Calculated properties

Crystal & Space group & Case & Functional & Result \\
\hline
Cu2CdSnSTe3 & Cm & - & r2SCAN & maximum zone-centre phonon frequency ω$_{max}$ of the modelled cell 287.6 1/cm \\
MgLaSn & I4/mmm & - & SevenNet-0 (machine-learned potential) & heat of formation -0.60 eV per atom \\
MgCdSn$_2$P$_2$As$_2$ & P1 & ε_[100] = +3%, uniaxial & PBEsol & mean atomic volume 26.5 Å^3/atom \\
BaPdO3 & P63/mmc & - & HSE06 & calculated electronic band gap 3.13 eV \\
MgTeO4 & I-4 & - & HISS & C$_{33}$ 19.47 GPa; C$_{44}$ 5.17 GPa; Hill-averaged Poisson ratio 0.216; longitudinal wave speed c$_L$ in a polycrystal 2.795 km/s; transverse wave speed c$_T$ in a polycrystalline solid 1.682 km/s; elastic Debye temperature θ$_D$ 194.1 K \\
hcp Al & P63/mmc & +1.2% shear strain between [1-100] and [0001] & PBEsol & lowest Γ-point phonon frequency excluding acoustic modes (imaginary reported as negative) 145.5 1/cm \\
YCo$_2$P$_2$ & I4/mmm & (100) in-plane biaxial strain of -1.6% & r2SCAN & net magnetic moment μ 0.32 μB per atom \\
BaCu$_2$SiTe$_3$Se & Cm & - & r2SCAN & mean atomic volume 28.3 Å^3/atom \\
Ca$_4$PBiBrCl & P2/m & - & HSE06 & mean atomic volume 29.8 Å^3/atom \\
SnSe2 & I-42d & -4.5% uniaxial strain along [110], other dimensions held & HSE06 & lowest Γ-point phonon frequency excluding acoustic modes (imaginary reported as negative) 41.50 1/cm \\
Ni$_4$HgSb & C2/m & - & MACE-MPA-0 (machine-learned potential) & lowest Γ-point phonon frequency excluding acoustic modes (imaginary reported as negative) -35.65 1/cm \\
Ag$_2$In & Cmcm & - & r²SCAN-L & DOS within ~0.2 eV of E$_F$ 0.280 states/eV per atom \\
PdNiSn$_4$ & P4/mmm & external pressure of 4 GPa & r²SCAN+rVV10 & DOS within ~0.2 eV of E$_F$ 0.365 states/eV per atom \\
RuPd3 & Pm-3m & - & HISS+SOC & lowest Γ-point phonon frequency excluding acoustic modes (imaginary reported as negative) 150.9 1/cm \\
YHCl$_2$ & P6$_3$/mmc & - & HSE06+D3(BJ) & heat of formation -2.07 eV per atom \\
LaRhGa$_3$ & I4mm & - & HSE06 & heat of formation -0.83 eV per atom \\